| Compound | Symmetry | Case | Method | Remark | Result |
|---|---|---|---|---|---|
| monoclinic Ru₂PtNi | C2/m | - | PBEsol | - | density of states N(E) averaged over approximately E_F ± 0.2 eV 1.490 states/eV per atom; mean carrier speed at the Fermi energy 2.991 10⁵ m/s |
| Heusler LaAg₂In | - | (110) in-plane biaxial strain of +2.25% | LAK | - | density of states N(E) averaged over approximately E_F ± 0.2 eV 0.347 states/eV per atom; mean carrier speed at the Fermi energy 6.353 10⁵ m/s |
| rhombohedral Al₃Ni₂ | R3̄m | (112̄0)-plane biaxial strain: +3%, cell clamped out of plane | LDA | - | density of states N(E) averaged over approximately E_F ± 0.2 eV 0.660 states/eV per atom |
| trigonal RuRhBr₆ | P3̄1m | - | LDA | doubtful: the smearing may have much effect on the result | density of states N(E) averaged over approximately E_F ± 0.2 eV 0.800 states/eV per atom; spin polarization near the Fermi level -12.68 %; maximum atom-resolved spin moment 0.166 μ_B |
| orthorhombic Re₃B | Cmcm | - | LDA | - | density of states N(E) averaged over approximately E_F ± 0.2 eV 0.557 states/eV per atom |
| rhombohedral SiNbO₄ | R3̄m | - | PBE | - | density of states N(E) averaged over approximately E_F ± 0.2 eV 0.329 states/eV per atom |
| 1T'-TaTe2 | C2/m | +2.4% biaxial strain in the (001) plane | r2SCAN+rVV10 | - | density of states N(E) averaged over approximately E_F ± 0.2 eV 0.379 states/eV per atom |
| TaNb2N3 | P-3m1 | - | PBEsol | - | density of states N(E) averaged over approximately E_F ± 0.2 eV 0.417 states/eV per atom |
| tetragonal SnHg₃Se₃Te | P4mm | - | LDA | - | density of states N(E) averaged over approximately E_F ± 0.2 eV 0.332 states/eV per atom |
| trigonal NaAgB₂C₂ | P3̄m1 | - | rev-vdW-DF2 | - | density of states N(E) averaged over approximately E_F ± 0.2 eV 0.129 states/eV per atom |
| Au2PbHfO4 | P-3m1 | - | RPBE | doubtful | density of states N(E) averaged over approximately E_F ± 0.2 eV 0.174 states/eV per atom |
| orthorhombic MoW₃ | Ama2 | - | LDA (VWN) | doubtful | density of states N(E) averaged over approximately E_F ± 0.2 eV 0.447 states/eV per atom |